Simulation summary

optB86b-vdW on r²SCAN geometries predicts that Ni migration by the vacancy mechanism in Al3Sc (Pm-3m) (on Al's site, paired with a vacancy of Al) (remark: not checked against measurements; activation energies built on it missed their lab check) has a migration barrier (in all three dimensions) of 1.17 eV and a top of the highest hop in which the guest moves (above the lowest guest-vacancy pair) of 1.17 eV. RPBE gives diffusion of the pair of substitutional Si and a vacancy on Ti sites along the Σ5 (210)[001] symmetric tilt grain boundary in rock-salt TiN (remark: not checked against measurements; not relaxed in its magnetic state) a migration barrier (along [001]) of 3.03 eV, a migration barrier in the easiest direction minus the bulk's of -0.28 eV and a migration barrier in the easiest direction minus the bulk's, plus the segregation energy of -1.38 eV. r2SCAN meta-GGA predicts that interstitial Fe (Fe(i)) diffusion in GaN (path: the lowest for long-range travel within one plane, charge +2) (remark: not checked against measurements) has a migration barrier of 0.98 eV and a migration volume (positive if pressure raises the barrier) of 2.7 Å³. HSE06 on r²SCAN geometries gives Co diffusion by exchange with a vacancy in Ti2AlN (#194) (substitutional on the Al site, paired with V_Al) (remark: not checked against measurements; a hybrid on so coarse a k-mesh is unreliable in a metal; activation energies built on it missed their lab check) a migration barrier (within the (001) plane) of 0.95 eV and a top of the highest hop in which the guest moves (above the lowest guest-vacancy pair) of 0.95 eV. HSE06 hybrid DFT gives interstitial Cu (Cu(i)) diffusion in theta-Al2O3 (#12) (path: the lowest for long-range travel along one line, charge +1) (remark: not checked against measurements) a migration barrier of 0.03 eV, a migration volume (positive if pressure raises the barrier) of -0.4 Å³, a slope of the migration barrier with tensile biaxial strain in the (001) plane of 6 meV/% and a slope of the migration barrier with tensile strain under uniaxial stress along [100] of -1 meV/%. r2SCAN meta-GGA predicts that Ru migration by the interstitial mechanism in Ti2N (P42/mnm) (remark: not checked against measurements; a lower, disordered structure isn't counted) has a migration barrier (along [001]) of 0.23 eV, a migration barrier (in all three dimensions) of 2.13 eV and a solution energy at the highest saddle (against bulk Ru) of 4.59 eV. optB86b-vdW on r²SCAN geometries predicts that interstitial Ti (Ti(i)) diffusion in TaC (#225) (remark: not checked against measurements) has a migration barrier (in all three dimensions) of 0.64 eV and a solution energy at the highest saddle (against bulk Ti) of 9.41 eV. r2SCAN meta-GGA predicts that interstitial Co (Co(i)) diffusion in HfO2 (#29) (path: the lowest for long-range travel along one line, charge +3) (remark: a change of spin could lower the barrier; not checked against measurements) has a migration barrier of 2.88 eV and a migration volume (positive if pressure raises the barrier) of -1.3 Å³. r2SCAN meta-GGA gives Ag diffusion by exchange with a vacancy in Ir (#225) (substitutional on the Ir site, paired with V_Ir) (remark: not checked against measurements) a migration barrier (in all three dimensions) of 2.56 eV, a top of the highest hop in which the guest moves (above the lowest guest-vacancy pair) of 1.08 eV and a solute-vacancy binding energy (positive if they attract) of 0.20 eV. RPBE predicts that the Cu vacancy on Al/Cu-terminated D513 Cu2Al3(11-20) (unreconstructed surface) (remark: the same calculation in r2SCAN missed its lab check on pure metals' adatoms; this ideal face wouldn't be stable in equilibrium) has a migration barrier (along [001]) of 0.94 eV, an activation energy of diffusion, formation plus migration (along [001], stoichiometric crystal at 300 °C) of 1.38 eV, a migration barrier (across [001]) of 0.97 eV and an activation energy of diffusion, formation plus migration (across [001], stoichiometric crystal at 300 °C) of 1.40 eV. DFT (PBEsol) predicts that the Si self-interstitial in Ru2Si (#62) (remark: the same calculation in r2SCAN missed its lab check on diffusion in compounds; a lower path may exist) has a migration barrier (along a) of 0.98 eV, an activation energy of diffusion, formation plus migration (along a, stoichiometric crystal at 300 °C) of 4.11 eV, a migration barrier counted from the lowest metastable state on its path (along a) of 0.38 eV, a migration barrier (along b) of 0.84 eV, an activation energy of diffusion, formation plus migration (along b, stoichiometric crystal at 300 °C) of 3.98 eV and a migration barrier (along c) of 0.90 eV. RPBE on r²SCAN geometries predicts that Nb diffusion via vacancies in Nb2N (#162) (self-diffusion) (remark: not checked against measurements; activation energies built on it missed their lab check) has a migration barrier (within the (001) plane) of 3.00 eV and a upper bound on the migration barrier (in all three dimensions) of 3.61 eV. RPBE gives surface V_Si on Ti5Si3(0001) (Mn5Si3 prototype, Si/Ti termination) (bulk-truncated surface, most stable termination) (remark: the same calculation in r2SCAN missed its lab check on pure metals' adatoms; uses lower magnetic states in which it wasn't relaxed) a migration barrier of 2.23 eV and an activation energy of diffusion, formation plus migration (stoichiometric crystal at 300 °C) of 2.76 eV. DFT (PBEsol) gives a vacant surface lattice site on (110)-oriented fcc Al (larger supercell (160 sites), unreconstructed surface) (remark: the same calculation in r2SCAN missed its lab check on pure metals' adatoms; this ideal face wouldn't be stable in equilibrium) a migration barrier (along [-110]) of 0.57 eV and a migration barrier (across [-110]) of 0.57 eV. r2SCAN meta-GGA predicts that the La adatom on La-terminated C15 Al2La(331) (ideal cut, lowest-energy termination) (remark: this method missed its lab check on pure metals' adatoms; its lowest form is La on Al's site plus Al adatom; uses lower magnetic states in which it wasn't relaxed; this ideal face wouldn't be stable in equilibrium) has a migration barrier (along [-110]) of 0.86 eV, an activation energy of diffusion, formation plus migration (along [-110], stoichiometric crystal at 300 °C) of 1.13 eV and a saddle-point energy relative to the unreconstructed defect (along [-110]) of 0.85 eV. DFT (PBEsol) gives an adatom of zirconium on the L12 Zr3Al(111) surface terminated by both aluminum and zirconium (unreconstructed surface) (remark: the same calculation in r2SCAN missed its lab check on pure metals' adatoms) a migration barrier of 0.20 eV and an activation energy of diffusion, formation plus migration (stoichiometric crystal at 300 °C) of 1.27 eV. DFT (PBEsol) gives the Zr self-interstitial in ZrAl (#63) (remark: the same calculation in r2SCAN missed its lab check on diffusion in compounds; its lowest form is Zr on Al's site plus Al interstitial) a migration barrier (along a) of 1.05 eV, an activation energy of diffusion, formation plus migration (along a, stoichiometric crystal at 300 °C) of 4.38 eV, a migration barrier counted from the lowest metastable state on its path (along a) of 0.95 eV, a migration barrier (along b) of 1.09 eV, an activation energy of diffusion, formation plus migration (along b, stoichiometric crystal at 300 °C) of 4.42 eV and a migration barrier counted from the lowest metastable state on its path (along b) of 0.99 eV. optB86b-vdW on r²SCAN geometries gives Ag migration by the vacancy mechanism in TiSi2 (Fddd) (on Ti's site, paired with a vacancy of Ti, axes a < b < c) (remark: not checked against measurements; an upper bound; activation energies built on it missed their lab check) a migration barrier (in all three dimensions) of 4.05 eV and a top of the highest hop in which the guest moves (above the lowest guest-vacancy pair) of 3.40 eV. DFT (PBEsol) predicts that the V vacancy on Al/V-terminated D022 Al3V(112) (ideal cut) (remark: the same calculation in r2SCAN missed its lab check on pure metals' adatoms; a lower path may exist; uses lower magnetic states in which it wasn't relaxed; this ideal face wouldn't be stable in equilibrium) has a migration barrier (along [11-1]) of 4.45 eV. r2SCAN meta-GGA gives diffusion of the interstitial N in bulk CsCl-type NiAl (remark: not checked against measurements) a migration barrier of 0.54 eV. optB86b-vdW on r²SCAN geometries gives Si migration by the interstitial mechanism in Nb (Im-3m) (remark: not checked against measurements; activation energies built on it missed their lab check) a migration barrier (in all three dimensions) of 0.28 eV. RPBE on r²SCAN geometries predicts that Ru migration by the vacancy mechanism in TiTaN2 (I41/amd) (an ordered alloy, on N's site, paired with a vacancy of N) (remark: not checked against measurements; activation energies built on it missed their lab check) has a migration barrier (in all three dimensions) of 1.97 eV and a top of the highest hop in which the guest moves (above the lowest guest-vacancy pair) of 1.95 eV. HSE06 hybrid DFT gives Ag migration by the interstitial mechanism in beta-Ga2O3 (C2/m) (path: the lowest for long-range travel along one line, charge +1) (remark: not checked against measurements) a migration barrier of 0.07 eV, a migration volume (positive if pressure raises the barrier) of -0.3 Å³, a slope of the migration barrier with tensile biaxial strain in the (001) plane of -13 meV/% and a slope of the migration barrier with tensile strain under uniaxial stress along [100] of -5 meV/%. r2SCAN meta-GGA predicts that diffusion of the Si self-interstitial along the (114)[1-10] symmetric tilt grain boundary in C11b MoSi2 (remark: not checked against measurements) has a migration barrier (along [1-10]) of 0.32 eV, a migration barrier (along [22-1]) of 1.57 eV, a migration barrier in the easiest direction minus the bulk's of -0.10 eV and a migration barrier in the easiest direction minus the bulk's, plus the segregation energy of -3.88 eV.